Simulation summary

1. Ge dangling bond (backed by two Ge and one O) with P in place of the Ge near the interface of Al2O3 on Ge(001), depth 0.2 Å in the Ge, lower (001) face against Al2O3, interface 2: HISS (remark: one site in one model; not checked against measurements) passivation reaction energy (negative if exothermic) exchanging atoms with black P and Ge (Fermi level at mid-gap of Ge) -0.55 eV